crystal & symmetry & theory & reflectance (450 nm) [%] & reflectance (550 nm) [%] & reflectance (633 nm) [%] & reflectance (650 nm) [%] \\
\hline
ZrPd5 & C2/m & r2SCAN & 57 & 57 & 56 & 56 \\
Ca8Rh3Pd2 & Cmmm & r2SCAN & 46 & 54 & 58 & 58 \\
monoclinic Al₃Ga₂La & C2/m & r2SCAN & 65 & 65 & 67 & 67 \\
tetragonal Au₄BiInSn₂ & I4/mmm & r2SCAN & 84 & 82 & 83 & 83 \\
hexagonal Ca₃Ga₄Ge₂ & P6̄2m & r2SCAN & 63 & 63 & 60 & 59 \\
orthorhombic GaIn₁₄Zn & Cmmm & r2SCAN & 91 & 90 & 90 & 90 \\
orthorhombic Ba₃Na₂Pd & Cmmm & r2SCAN & 39 & 62 & 65 & 66 \\
orthorhombic Rh₂RuSc₃Si₃ & Amm2 & r2SCAN & 47 & 45 & 49 & 51 \\
hexagonal AlB₈Nb₃ & P6/mmm & r2SCAN & 50 & 56 & 57 & 60 \\
rhombohedral In₂Pd₃S₂ & R3̄m & r2SCAN & 38 & 42 & 44 & 44 \\
orthorhombic Ca₂InPt & Amm2 & r2SCAN & 50 & 49 & 49 & 54 \\
orthorhombic PPd₅Zn₂ & Pbam & r2SCAN & 51 & 58 & 59 & 59 \\
orthorhombic FeZn₂ & Cmcm & r2SCAN & 51 & 55 & 57 & 58 \\
tetragonal AuCoLa₂N & P4/mmm & r2SCAN & 45 & 53 & 53 & 53 \\
ZrRhAu & I4mm & r2SCAN & 47 & 43 & 40 & 39 \\
monoclinic AgGaLa & C2/m & r2SCAN & 48 & 55 & 56 & 55 \\
orthorhombic Ca₂Ge₄Ir₃ & Cmce & r2SCAN & 44 & 49 & 50 & 50 \\
hexagonal As₃CaGeRh₆ & P6̄m2 & r2SCAN & 54 & 51 & 52 & 52 \\
Ag5ZnAl2 & Pbam & r2SCAN & 69 & 70 & 71 & 70 \\
monoclinic S₂Sc₆Se₃Sn & C2/m & r2SCAN & 31 & 39 & 43 & 43 \\
L12 MnPt₃ & - & r2SCAN & 63 & 55 & 58 & 60 \\
hexagonal AgAuNi₂O₄ & P6̄m2 & r²SCAN+U & 21 & 16 & 24 & 22 \\
tetragonal Co₄CrNi & P4/mmm & r2SCAN & 62 & 63 & 67 & 67 \\
Ca4CuGa & I422 & r2SCAN & 59 & 75 & 74 & 73 \\
tetragonal CaGe₂LaRu₂ & P4mm & r2SCAN & 43 & 47 & 53 & 53 \\
tetragonal ordered CoPdAs₀.₅P₀.₅ & P4mm & r2SCAN & 42 & 49 & 49 & 50 \\
NiRh2Pd2 & P-3m1 & r2SCAN & 69 & 74 & 71 & 70 \\
orthorhombic Al₇Pd₅Y & Imm2 & r2SCAN & 46 & 55 & 60 & 61 \\
Sc6AlP2Se3 & C2/m & r2SCAN & 31 & 34 & 40 & 41 \\
tetragonal AgPt₂Y & I4/mmm & r2SCAN & 54 & 58 & 57 & 57 \\
tetragonal CoRhY₂ & P4/mmm & r2SCAN & 48 & 47 & 47 & 47 \\
hexagonal AuSb & P6₃/mmc & r2SCAN & 62 & 67 & 69 & 69 \\